First-principles data

Task: estimate the phonons at Γ and the response to a field (r2SCAN+rVV10) result for orthorhombic GeAsSe (Pnna).
Answer: AMSET input static dielectric constant ε_0 10.8 and effective energy of the polar optical phonons 16 meV

Task: estimate the phonons at Γ and the response to a field (r2SCAN+rVV10) result for rhombohedral Sr₃LuBi₃ (R3c).
Answer: AMSET input static dielectric constant ε_0 23.2 and effective energy of the polar optical phonons 15 meV

Task: estimate the phonons at Γ and the response to a field (r2SCAN) result for 2H-gallium arsenide (temperature: 300, bands: hse06, carriers: electrons, doping: 18).
Answer: AMSET input static dielectric constant ε_0 12.9 and effective energy of the polar optical phonons 36 meV

Task: estimate the phonons at Γ and the response to a field (r2SCAN+rVV10) result for YZr2Ni3InBi2 (Imm2) (temperature: 900, bands: hse06, carriers: electrons, doping: 19).
Answer: AMSET input static dielectric constant ε_0 25.9 and effective energy of the polar optical phonons 27 meV